Calculated properties

We ran r²SCAN on tetragonal Mg₄SnSb(101) surface (P4/mmm) (3.9 Å thin film) and found that its work function is 2.79 eV.
When the (11-20) surface of ScAuIn (P-6m2) (11.6 Å film) is calculated with HSE06, the calculated band gap is 0.00 eV.
We ran PET-MAD-S 1.6 (machine-learned potential) on tetragonal HfPd₂Si₂ (I4/mmm) (remark: doubtful: the cell is unstable against strain in DFT) and found that its shear modulus (Hill average) is 43.89 GPa, its Young's modulus (Hill average) is 121.6 GPa, its elastic constant C11 is 199.6 GPa, its elastic constant C12 is 162.6 GPa, its elastic constant C13 is 148.9 GPa and its elastic constant C33 is 279.3 GPa.
We ran PBEsol on a neutral missing Y atom (v_Y) in monoclinic Sr₂YAgSe₄ (P2/m) (relative to the pure elements, supercell of 32 atoms) (remark: doubtful) and found that its defect formation energy is 6.89 eV.
We ran r²SCAN on substitutional Zr on the Sc site (Zr_Sc) (site 3 of 3) in tetragonal MgSc₅Zn₄ (P4/mmm) (substituted fraction x = 1/20) and found that its lattice constant a is 3.333 Å, its lattice constant c is 17.48 Å, its mean distance from the doped site to its 13 nearest neighbours is 3.137 Å and its change in volume per atom is -0.260 %.
We ran r²SCAN on Ta3NbP8 (P1) and found that its mean distance from Ta to its 11 nearest neighbours is 2.758 Å.
When the (010) surface of Ag2GeTe3 (Cmc21) (3.8 Å film) is calculated with PBEsol, the electron affinity is 4.03 eV.
When the (110) surface of HfZr4Zn (P4/mmm) (8.9 Å film) is calculated with LDA, the calculated band gap is 0.00 eV.
We ran HSE06 on monoclinic PbCd₃S₄ (Cm) and found that its calculated smallest direct gap is 2.773 eV.
We ran HSE06 on a neutral missing Ga atom (v_Ga) (site 1 of 8) in triclinic Ga₈P₅As₃ (P1) (32-atom supercell) and found that its calculated widest gap near the Fermi level is 1.692 eV and its calculated gap between filled and empty levels is 0.000 eV.
When rhombohedral Nb₂Cr₃Mo (R3̄m) is calculated with r²SCAN, the energy of formation is 0.16 eV per atom.
We ran PBEsol on a neutral Ni-on-Fe antisite in La2FeNiGe4 (Amm2) (32-atom cell) (remark: doubtful) and found that its density of states within about 0.4 eV of the Fermi level is 0.625 states/eV per atom, its spin polarisation near the Fermi level is -7.66 %, its net spin moment of the cell is 1.253 μB and its largest spin moment on one atom is 1.032 μB.